Relaxed structures from a DFT study of the etch step (*Si)2(*SiH)Si• + PF5(g) → (*Si)2(*SiH)SiF + PF4(g) (the dangling bond taking F from PF5) on Si(100)-(2×1), with one H on each dimer atom

They can include metastable forms, forms that only their symmetry keeps from distorting, and reference structures, such as a clean host or a free molecule. Many lattices were held, and may come from another functional. Learned potentials proposed many of the starting structures, and made any amorphous part.

A slab (5 F, 23 H, 1 P and 56 Si atoms, net moment 1 μB), relaxed in r2SCAN+rVV10 with the first 32 atoms held:
85
Lattice="10.8715 0 0 0 10.8715 0 0 0 27.5" pbc="T T F"
H 0.806 0.806 6.005
H 6.239 0.804 6
H 1.912 1.912 6.005
H 7.35 1.914 6
H 3.524 3.524 6.005
H 8.957 3.522 6
H 4.63 4.63 6.005
H 10.068 4.632 6
H 0.804 6.239 6
H 6.242 6.242 6.005
H 7.348 7.348 6.005
H 1.914 7.35 6
H 3.522 8.957 6
H 8.959 8.959 6.005
H 4.632 10.068 6
H 10.066 10.066 6.005
Si 0 0 6.928
Si 5.436 0 6.928
Si 2.718 2.718 6.928
Si 8.154 2.718 6.928
Si 0 5.436 6.928
Si 5.436 5.436 6.928
Si 2.718 8.154 6.928
Si 8.154 8.154 6.928
Si 4.077 1.359 8.287
Si 9.513 1.359 8.287
Si 1.359 4.077 8.287
Si 6.795 4.077 8.287
Si 4.077 6.795 8.287
Si 9.513 6.795 8.287
Si 1.359 9.513 8.287
Si 6.795 9.513 8.287
Si 8.131 0.022 9.644
Si 5.463 2.691 9.641
Si 10.849 2.741 9.643
Si 8.176 5.411 9.64
Si 2.694 5.461 9.642
Si 0.023 8.131 9.642
Si 5.411 8.176 9.643
Si 2.742 10.849 9.639
Si 1.358 1.355 10.913
Si 4.078 4.077 10.91
Si 6.801 6.801 10.914
Si 9.516 9.513 10.916
Si 6.797 1.359 11.085
Si 9.511 4.079 11.078
Si 1.358 6.797 11.082
Si 4.077 9.517 11.079
Si 2.735 2.706 12.223
Si 5.447 5.423 12.225
Si 8.162 8.151 12.233
Si 0.004 10.869 12.232
Si 8.162 2.719 12.482
Si 10.859 5.448 12.478
Si 2.704 8.171 12.479
Si 5.437 10.867 12.484
Si 9.598 1.287 13.718
Si 4.003 1.424 13.729
Si 1.408 3.99 13.689
Si 6.733 4.154 13.727
Si 4.177 6.767 13.693
Si 9.437 6.877 13.74
Si 6.879 9.437 13.715
Si 1.276 9.595 13.74
Si 3.259 4.913 14.766
Si 0.511 2.213 14.947
Si 4.944 3.216 14.933
Si 5.958 7.656 14.95
Si 8.661 10.375 14.936
Si 2.211 0.51 14.956
Si 7.649 5.944 14.956
Si 10.358 8.67 14.961
H 2.589 0.138 16.349
H 0.129 2.625 16.326
H 8.02 5.561 16.348
H 5.548 8.047 16.326
H 8.269 10.76 16.323
H 5.263 2.9 16.352
H 10.709 8.321 16.363
F 0.911 5.711 16.479
F 2.495 7.301 16.488
P 2.366 5.842 17.139
F 2.334 4.279 17.474
F 3.928 5.872 17.471
F 1.879 6.323 18.528

A slab (5 F, 23 H, 1 P and 56 Si atoms, net moment 1 μB), relaxed in r2SCAN+rVV10 with the first 32 atoms held:
85
Lattice="10.8715 0 0 0 10.8715 0 0 0 27.5" pbc="T T F"
H 0.806 0.806 6.005
H 6.239 0.804 6
H 1.912 1.912 6.005
H 7.35 1.914 6
H 3.524 3.524 6.005
H 8.957 3.522 6
H 4.63 4.63 6.005
H 10.068 4.632 6
H 0.804 6.239 6
H 6.242 6.242 6.005
H 7.348 7.348 6.005
H 1.914 7.35 6
H 3.522 8.957 6
H 8.959 8.959 6.005
H 4.632 10.068 6
H 10.066 10.066 6.005
Si 0 0 6.928
Si 5.436 0 6.928
Si 2.718 2.718 6.928
Si 8.154 2.718 6.928
Si 0 5.436 6.928
Si 5.436 5.436 6.928
Si 2.718 8.154 6.928
Si 8.154 8.154 6.928
Si 4.077 1.359 8.287
Si 9.513 1.359 8.287
Si 1.359 4.077 8.287
Si 6.795 4.077 8.287
Si 4.077 6.795 8.287
Si 9.513 6.795 8.287
Si 1.359 9.513 8.287
Si 6.795 9.513 8.287
Si 8.13 0.022 9.642
Si 5.458 2.694 9.637
Si 10.855 2.742 9.645
Si 8.18 5.409 9.647
Si 2.693 5.461 9.643
Si 0.025 8.127 9.638
Si 5.41 8.175 9.646
Si 2.737 10.852 9.639
Si 1.362 1.359 10.922
Si 4.068 4.067 10.908
Si 6.791 6.793 10.92
Si 9.513 9.505 10.906
Si 6.789 1.361 11.075
Si 9.534 4.088 11.087
Si 1.361 6.8 11.084
Si 4.07 9.515 11.075
Si 2.729 2.712 12.243
Si 5.42 5.413 12.232
Si 8.163 8.142 12.227
Si -0.001 10.861 12.22
Si 8.16 2.725 12.458
Si 0.014 5.457 12.509
Si 2.7 8.165 12.493
Si 5.428 10.867 12.475
Si 9.571 1.275 13.681
Si 4.009 1.427 13.739
Si 1.439 3.988 13.724
Si 6.752 4.172 13.704
Si 4.187 6.757 13.679
Si 6.868 9.431 13.689
Si 1.272 9.602 13.741
Si 9.448 6.892 13.751
Si 0.464 2.191 14.921
Si 5.957 7.652 14.949
Si 8.633 10.384 14.918
Si 2.196 0.518 14.959
Si 5.077 3.149 14.965
Si 7.657 5.955 14.953
Si 10.341 8.702 14.965
Si 3.094 4.413 15.366
F 1.19 6.264 16.112
H 0.032 2.575 16.292
H 5.542 2.673 16.3
H 8.012 5.549 16.342
H 5.61 8.107 16.318
H 8.238 10.785 16.299
H 2.562 0.141 16.354
H 10.666 8.391 16.38
F 2.857 7.745 16.479
F 2.592 3.411 16.584
P 2.724 6.21 16.73
F 4.24 6.158 17.326
F 2.138 6.013 18.152

A slab (5 F, 23 H, 1 P and 56 Si atoms, net moment 1 μB), relaxed in r2SCAN+rVV10 with the first 32 atoms held:
85
Lattice="10.8715 0 0 0 10.8715 0 0 0 27.5" pbc="T T F"
H 0.806 0.806 6.005
H 6.239 0.804 6
H 1.912 1.912 6.005
H 7.35 1.914 6
H 3.524 3.524 6.005
H 8.957 3.522 6
H 4.63 4.63 6.005
H 10.068 4.632 6
H 0.804 6.239 6
H 6.242 6.242 6.005
H 7.348 7.348 6.005
H 1.914 7.35 6
H 3.522 8.957 6
H 8.959 8.959 6.005
H 4.632 10.068 6
H 10.066 10.066 6.005
Si 0 0 6.928
Si 5.436 0 6.928
Si 2.718 2.718 6.928
Si 8.154 2.718 6.928
Si 0 5.436 6.928
Si 5.436 5.436 6.928
Si 2.718 8.154 6.928
Si 8.154 8.154 6.928
Si 4.077 1.359 8.287
Si 9.513 1.359 8.287
Si 1.359 4.077 8.287
Si 6.795 4.077 8.287
Si 4.077 6.795 8.287
Si 9.513 6.795 8.287
Si 1.359 9.513 8.287
Si 6.795 9.513 8.287
Si 8.134 0.02 9.648
Si 5.466 2.688 9.643
Si 10.85 2.739 9.647
Si 8.182 5.407 9.64
Si 2.695 5.459 9.645
Si 0.025 8.129 9.645
Si 5.415 8.175 9.647
Si 2.747 10.843 9.64
Si 1.357 1.348 10.913
Si 4.078 4.075 10.913
Si 6.806 6.796 10.914
Si 9.515 9.509 10.923
Si 6.797 1.358 11.09
Si 9.51 4.077 11.084
Si 1.358 6.797 11.086
Si 4.075 9.514 11.084
Si 2.733 2.697 12.216
Si 5.456 5.421 12.217
Si 8.168 8.141 12.24
Si 0.012 10.857 12.238
Si 8.158 2.718 12.505
Si 0.002 5.432 12.499
Si 2.721 8.152 12.502
Si 5.436 10.867 12.504
Si 9.605 1.279 13.72
Si 4.002 1.441 13.736
Si 1.449 3.991 13.694
Si 6.711 4.152 13.736
Si 4.164 6.706 13.696
Si 6.875 9.421 13.721
Si 9.444 6.87 13.751
Si 1.282 9.583 13.75
Si 3.2 4.954 14.934
Si 8.666 10.361 14.947
Si 2.21 0.51 14.971
Si 0.519 2.221 14.959
Si 4.9 3.253 14.974
Si 7.644 5.942 14.971
Si 5.935 7.635 14.961
Si 10.364 8.661 14.993
F 0.76 5.76 16.164
F 2.391 7.393 16.164
H 0.116 2.623 16.333
H 5.533 8.037 16.334
H 8.265 10.763 16.325
H 2.601 0.131 16.356
H 5.299 2.854 16.351
H 8.023 5.551 16.356
H 10.7 8.326 16.398
P 2.24 5.912 16.884
F 2.098 4.413 17.487
F 3.739 6.056 17.487
F 1.588 6.564 18.16

A slab (5 F, 23 H, 1 P and 56 Si atoms, net moment 1 μB), relaxed in r2SCAN+rVV10 with the first 32 atoms held:
85
Lattice="10.8715 0 0 0 10.8715 0 0 0 27.5" pbc="T T F"
H 0.806 0.806 6.005
H 6.239 0.804 6
H 1.912 1.912 6.005
H 7.35 1.914 6
H 3.524 3.524 6.005
H 8.957 3.522 6
H 4.63 4.63 6.005
H 10.068 4.632 6
H 0.804 6.239 6
H 6.242 6.242 6.005
H 7.348 7.348 6.005
H 1.914 7.35 6
H 3.522 8.957 6
H 8.959 8.959 6.005
H 4.632 10.068 6
H 10.066 10.066 6.005
Si 0 0 6.928
Si 5.436 0 6.928
Si 2.718 2.718 6.928
Si 8.154 2.718 6.928
Si 0 5.436 6.928
Si 5.436 5.436 6.928
Si 2.718 8.154 6.928
Si 8.154 8.154 6.928
Si 4.077 1.359 8.287
Si 9.513 1.359 8.287
Si 1.359 4.077 8.287
Si 6.795 4.077 8.287
Si 4.077 6.795 8.287
Si 9.513 6.795 8.287
Si 1.359 9.513 8.287
Si 6.795 9.513 8.287
Si 8.132 0.022 9.644
Si 5.462 2.692 9.641
Si 10.849 2.742 9.643
Si 8.176 5.412 9.638
Si 2.694 5.46 9.642
Si 0.023 8.131 9.641
Si 5.412 8.176 9.643
Si 2.742 10.849 9.638
Si 1.356 1.353 10.912
Si 4.078 4.075 10.91
Si 6.8 6.798 10.913
Si 9.514 9.51 10.916
Si 6.796 1.358 11.085
Si 9.508 4.077 11.077
Si 1.358 6.796 11.081
Si 4.076 9.517 11.077
Si 2.73 2.706 12.222
Si 5.446 5.424 12.223
Si 8.159 8.15 12.234
Si 0.003 10.866 12.232
Si 8.16 2.717 12.483
Si 10.857 5.446 12.476
Si 2.707 8.168 12.475
Si 5.437 10.865 12.483
Si 9.595 1.28 13.719
Si 4.001 1.423 13.725
Si 1.397 3.982 13.691
Si 6.73 4.153 13.724
Si 4.172 6.758 13.691
Si 9.436 6.875 13.737
Si 6.874 9.432 13.72
Si 1.278 9.59 13.737
Si 3.254 4.9 14.756
Si 4.943 3.211 14.934
Si 8.66 10.367 14.936
Si 2.212 0.505 14.952
Si 0.507 2.203 14.951
Si 7.648 5.941 14.952
Si 5.95 7.647 14.951
Si 10.361 8.665 14.959
H 2.595 0.131 16.343
H 0.122 2.604 16.331
H 8.021 5.558 16.343
H 5.547 8.03 16.332
H 8.275 10.753 16.324
H 5.259 2.894 16.354
H 10.714 8.312 16.36
F 0.886 5.65 16.481
F 2.47 7.24 16.502
P 2.341 5.777 17.143
F 2.312 4.21 17.459
F 3.902 5.808 17.482
F 1.85 6.245 18.535
